Simulation summary

AlLiNa2P2 (No. 64)
functional: r²SCAN+rVV10
net spin moment: 0.00 μ_B/atom

Cu8Sn3GeS12 (P1)
functional: HSE06
net spin moment: 0.00 μ_B/atom

Mn9O16Zn3 (No. 115)
functional: r²SCAN
remark: the magnetic order is undecided
net spin moment: 0.18 μ_B/atom

SrNi2Ga2 (Fddd)
functional: r²SCAN
net spin moment: 0.00 μ_B/atom

GdKMo2O8 (No. 2)
functional: r²SCAN
remark: the magnetic order is undecided
net spin moment: 0.00 μ_B/atom

Cu15La16LiSb32 (No. 121)
functional: r²SCAN+rVV10
net spin moment: 0.00 μ_B/atom

Ruddlesden-Popper Ca3O7Ti2
functional: PBE0
net spin moment: 0.00 μ_B/atom

Mg5Pd6Si (No. 65)
functional: r²SCAN
net spin moment: 0.00 μ_B/atom

Sb8Te3 (R-3m)
functional: vdW-DF3-opt2
net spin moment: 0.00 μ_B/atom

CdHgMg2S4 (No. 31)
functional: r²SCAN+rVV10
net spin moment: 0.00 μ_B/atom

CTi2 (No. 166)
functional: r²SCAN
net spin moment: 0.00 μ_B/atom

Gd5Pb3 (No. 193)
functional: r²SCAN+rVV10
net spin moment: 4.76 μ_B/atom